Computed values

- amorphous indium-gallium oxide (3:1 In:Ga), O atom (bonded to 4 In; 2.76 Å from the defect) at an O vacancy (charge +2; the missing O was bonded to 2 In and 2 Ga; nearest metals Ga at 2.0 Å, Ga at 2.1 Å, In at 2.6 Å, In at 2.7 Å and In at 3.6 Å): HSE06 on r2SCAN geometries (remark: such values missed their lab check; a learned potential made the glass) ¹⁷O quadrupolar coupling constant C_Q 1.98 MHz
- amorphous gallium-zinc oxide (1:1 Ga:Zn), O atom (bonded to 2 Ga and 1 Zn; to 2 Ga and 2 Zn without the defect; 1.81 Å from the defect) at interstitial H (charge -1; as a hydroxyl; nearest metals Zn at 2.3 Å, Zn at 2.4 Å, Ga at 2.6 Å, Zn at 2.9 Å and Ga at 2.9 Å): r2SCAN (remark: such values missed their lab check; a learned potential made the glass; metals trap two of the electrons; includes a lasting rearrangement of the glass) ¹⁷O quadrupolar coupling constant C_Q -4.35 MHz, EFG asymmetry parameter η 0.58
- amorphous gallium-zinc oxide (2:1 Ga:Zn), O atom (bonded to 3 Ga; 3.81 Å from the defect) at an O vacancy (charge +2; the missing O was bonded to 2 Ga and 1 Zn; nearest metals Zn at 2.2 Å, Ga at 2.9 Å, Ga at 3.4 Å, Ga at 3.4 Å and Zn at 3.4 Å): LAK on r2SCAN geometries (remark: such values missed their lab check; a learned potential made the glass; includes a lasting rearrangement of the glass) ¹⁷O quadrupolar coupling constant C_Q 4.62 MHz
- amorphous In-Ga-Zn-O (In:Ga:Zn = 3:1:2), O atom (bonded to 2 In, 1 Ga and 1 Zn; 3.41 Å from the defect) at two interstitial H from a split H2 (charge 0; as one H on metal and a hydroxyl; the metals nearest to either H are Zn at 1.6 Å, Zn at 1.9 Å, Ga at 2.3 Å, Zn at 2.5 Å and In at 2.7 Å): LAK on r2SCAN geometries (remark: such values missed their lab check; a learned potential made the glass; includes a lasting rearrangement of the glass) ¹⁷O quadrupolar coupling constant C_Q 3.03 MHz
- amorphous In-Ga-Zn oxide (In:Ga:Zn = 1:1:2), O atom (bonded to 2 In and 1 Ga; 2.96 Å from the defect) at interstitial H (charge -1; as a hydroxyl; nearest metals Zn at 2.5 Å, Zn at 2.6 Å, Zn at 2.6 Å, Zn at 2.6 Å and In at 2.7 Å): LAK on r2SCAN geometries (remark: such values missed their lab check; a learned potential made the glass; it may ionize in a larger cell; metals trap two of the electrons, and in HSE06 such forms are almost never as stable as charge +1; includes a lasting rearrangement of the glass) ¹⁷O quadrupolar coupling constant C_Q 4.48 MHz
- amorphous In-Ga-Zn-O (In:Ga:Zn = 3:1:1), O atom (bonded to 3 In and 1 Ga at 1.90 to 2.38 Å), defect-free, melt-quenched sample 6: r2SCAN (remark: such values missed their lab check; a learned potential made the glass) ¹⁷O quadrupolar coupling constant C_Q 2.27 MHz, EFG asymmetry parameter η 0.41
- amorphous In-Ga-Zn-O (In:Ga:Zn = 3:2:1), O atom (bonded to 2 In, 1 Ga and 1 Zn at 1.90 to 2.28 Å) (the higher in coupling of 2 such), defect-free, melt-quenched sample 5: r2SCAN (remark: such values missed their lab check; a learned potential made the glass) ¹⁷O quadrupolar coupling constant C_Q -2.74 MHz, EFG asymmetry parameter η 0.35
- amorphous Ga2O3, O atom (bonded to 3 Ga; 3.40 Å from the defect) at an O vacancy holding one H (charge -1; as H on metal; the missing O was bonded to 3 Ga; nearest metals Ga at 1.9 Å, Ga at 1.9 Å, Ga at 2.0 Å, Ga at 2.6 Å and Ga at 3.2 Å): LAK on r2SCAN geometries (remark: such values missed their lab check; a learned potential made the glass; metals trap two of the electrons) ¹⁷O quadrupolar coupling constant C_Q 4.73 MHz
- amorphous indium-zinc oxide (2:1 In:Zn), O atom (bonded to 4 In; 2.65 Å from the defect) at interstitial H (charge -1; as H on metal; nearest metals In at 1.7 Å, Zn at 1.8 Å, In at 2.1 Å, In at 3.3 Å and In at 3.4 Å): HSE06 on r2SCAN geometries (remark: such values missed their lab check; a learned potential made the glass; usually not the lowest form at this charge) ¹⁷O quadrupolar coupling constant C_Q -2.21 MHz
- amorphous In-Ga-Zn-O (In:Ga:Zn = 2:3:1), O atom (neighbours Zn at 1.91 Å (which has 4 O), In at 2.09 Å (5 O), In at 2.11 Å (5 O); 2.46 Å from the defect) at an O vacancy (charge 0; the missing O was bonded to 2 In and 1 Ga; nearest metals Ga at 1.5 Å, In at 1.7 Å, In at 2.5 Å, Ga at 2.8 Å and Zn at 3.1 Å): LAK on r2SCAN geometries (remark: such values missed their lab check; a learned potential made the glass) ¹⁷O quadrupolar coupling constant C_Q 4.59 MHz, EFG asymmetry parameter η 0.45
- amorphous In-Ga-Zn-O (In:Ga:Zn = 1:4:1), O atom (bonded to 3 Ga; 1.97 Å from the defect) at interstitial H (charge +1; as a hydroxyl; nearest metals Ga at 2.5 Å, Ga at 2.6 Å, Ga at 2.6 Å, Ga at 3.1 Å and Ga at 3.2 Å): r2SCAN (remark: such values missed their lab check; a learned potential made the glass) ¹⁷O quadrupolar coupling constant C_Q 4.87 MHz, EFG asymmetry parameter η 0.39
- amorphous indium-gallium oxide (1:1 In:Ga), O atom (bonded to 3 In and 1 Ga; 2.76 Å from the defect) at an O vacancy holding one H (charge -1; as H on metal; the missing O was bonded to 3 In and 1 Ga; nearest metals Ga at 1.7 Å, In at 2.0 Å, In at 2.4 Å, In at 2.7 Å and In at 2.9 Å): r2SCAN (remark: such values missed their lab check; a learned potential made the glass; the structure isn't a minimum in HSE06; it may ionize in a larger cell; metals trap two of the electrons, and in HSE06 such forms are almost never as stable as charge +1) ¹⁷O quadrupolar coupling constant C_Q 2.87 MHz, EFG asymmetry parameter η 0.58
- amorphous Ga-Zn oxide (Ga:Zn = 1:2), O atom (bonded to 2 Ga and 2 Zn; 3.19 Å from the defect) at interstitial H (charge +1; as a hydroxyl; nearest metals Zn at 2.4 Å, Zn at 2.5 Å, Zn at 2.6 Å, Zn at 3.2 Å and Zn at 3.2 Å): HSE06 on r2SCAN geometries (remark: such values missed their lab check; a learned potential made the glass) ¹⁷O quadrupolar coupling constant C_Q 3.91 MHz
- amorphous indium-gallium oxide (1:5 In:Ga), O atom (bonded to 1 In and 2 Ga; 3.22 Å from the defect) at an O vacancy (charge 0; the missing O was bonded to 3 Ga; nearest metals Ga at 1.5 Å, Ga at 1.7 Å, Ga at 1.9 Å, Ga at 3.6 Å and Ga at 3.6 Å): HSE06 on r2SCAN geometries (remark: such values missed their lab check; a learned potential made the glass) ¹⁷O quadrupolar coupling constant C_Q 5.49 MHz
- amorphous In-Ga oxide (In:Ga = 2:1), O atom (bonded to 4 In; 3.05 Å from the defect) at an O vacancy (charge +2; the missing O was bonded to 2 In and 1 Ga; nearest metals Ga at 2.0 Å, In at 2.3 Å, In at 2.6 Å, Ga at 2.9 Å and Ga at 3.7 Å): HSE06 on r2SCAN geometries (remark: such values missed their lab check; a learned potential made the glass) ¹⁷O quadrupolar coupling constant C_Q 2.08 MHz
- amorphous gallium-zinc oxide (5:1 Ga:Zn), O atom (bonded to 3 Ga; 2.16 Å from the defect) at an O vacancy (charge +2; the missing O was bonded to 3 Ga; nearest metals Ga at 2.2 Å, Ga at 2.3 Å, Ga at 2.4 Å, Ga at 2.9 Å and Ga at 3.3 Å): HSE06 on r2SCAN geometries (remark: such values missed their lab check; a learned potential made the glass) ¹⁷O quadrupolar coupling constant C_Q 6.35 MHz